First-principles data

formula, space group, case, method, remark, result
amorphous indium gallium oxide with an atomic In:Ga ratio of 1:1, -, "O atom (bonded to 1 In and 2 Ga; to 3 Ga without the defect; 3.94 Å from the defect) at an O vacancy holding one H (charge -1; as H on metal; the missing O was bonded to 1 In and 2 Ga; nearest metals Ga at 1.7 Å, In at 2.0 Å, Ga at 3.0 Å, Ga at 3.5 Å and Ga at 3.5 Å)", HSE06 on r²SCAN geometries, "such values missed their lab check; a learned potential made the glass; it may ionize in a larger cell; metals trap two of the electrons, and in HSE06 such forms are almost never as stable as charge +1; includes a lasting rearrangement of the glass", ¹⁷O quadrupolar coupling constant C_Q 4.17 MHz
GaN, -, "molybdenum at the gallium position, charge +2, spin 1/2, about Cs symmetry, nucleus: Mo with 4 N at 1.90 to 1.93 Å, part of the defect and with the most spin", r²SCAN on HSE06 geometries, "transition-metal guests' couplings missed their lab check; the orbital term is left out, and may be large", ⁹⁵Mo Fermi contact coupling 62.9 MHz; anisotropic ⁹⁵Mo hyperfine constant b (A∥ = a + 2b) 26.6 MHz
CoAl, "Pm-3m, cubic", "compressive loading in the [100] direction, uniaxial stress state", r²SCAN, "run without spin, though a magnetic state lies lower at the highest stress", lateral strain normal to both the load axis and [010] at 0.8% axial compression 0.2 %; lateral strain normal to both the load axis and [010] at 2% axial compression 0.5 %; lateral strain normal to both the load axis and [010] at 4% axial compression 1.1 %; lateral strain normal to both the load axis and [010] at 6% axial compression 1.6 %
zinc-blende GaAs, F-43m, "Sn on As's site, charge +1, 2 unpaired electrons, no free-carrier scattering", r²SCAN + T-matrix and Boltzmann transport, "this method missed its lab check on dopants that give free carriers; the defect's scattering is probably a little low; leaves out scattering by the defect's spin or reorientation; rough, as its electronic state depends on the k-points; sensitive to a small gap between the defect's levels", "phonon thermal conductivity at room temperature and a defect density of 1 × 10¹⁷ cm⁻³ 42.5 W m-1 K-1; κ_lat(300 K) at a defect concentration of 1×10¹⁸ cm⁻³ 42.0 W m-1 K-1; phonon thermal conductivity at room temperature and a defect density of 1 × 10¹⁹ cm⁻³ 38.2 W m-1 K-1; lattice thermal conductivity κ_L (300 K, 1e20 defects/cm³) 24.6 W m-1 K-1; κ_lat(300 K) at a defect concentration of 1×10²¹ cm⁻³ 10.2 W m-1 K-1"
Rh(CH2CHCH2)3* + O* → Rh(CH2CHCH2)2* + CH2CH(CH2)O* on Rh(211) (7.9 O/nm² precoverage), -, slab cell with a surface area of 1.78 nm², harmonic transition-state theory on rev-vdW-DF2, "this method missed its lab check on clean surfaces' barriers; the layer rearranges into a higher form than its reference, and a lower one may exist; the barrier may be far too high, as the path may not begin at the reactant's lowest pose; the surface itself rearranges; only an estimate, as no saddle converged; may be too fast, as any rise to the separated fragments isn't counted", log10 of the forward reaction rate per site in s⁻¹ at unit coverages and 200 °C -10.8; log10 of the forward reaction rate per site in s⁻¹ at unit coverages and 300 °C -6.4; log10 of the forward reaction rate per site in s⁻¹ at unit coverages and 400 °C -3.4
the reaction CH2CCHC* → CHCCHC* + H* on Si-terminated HfSi(210) (axes b < c < a), -, -, RPBE//rev-vdW-DF2, not checked against measurements, reaction energy at infinite separation of the adsorbed species 0.74 eV
a-In–Ga–Zn–O with cation ratio In:Ga:Zn = 1:3:6, -, "Ga atom (bonded to 4 O; 3.53 Å from the defect) at an O vacancy (charge 0; the missing O was bonded to 1 Ga and 3 Zn; nearest metals Ga at 1.6 Å, Zn at 1.6 Å, Zn at 2.1 Å, Zn at 2.4 Å and Ga at 3.4 Å)", HSE06 on r²SCAN geometries, such values missed their lab check; a learned potential made the glass, ⁷¹Ga quadrupole coupling C_Q (eQV_zz/h) 16.0 MHz
monoclinic ZrO2, -, "selenium at the oxygen position, O site type: 3 × Zr at mean 2.09 Å, spin polarization 0 μB at q = +8 and 1 μB at q = +7", r²SCAN, it has rearranged away from the named sites; one charge is never the lowest (negative U); an unsure charge correction, configuration coordinate displacement ΔQ for the +8/+7 transition 4.93 amu^½ Å; largest shift in atomic position between the relaxed +8 and +7 charge states 0.53 Å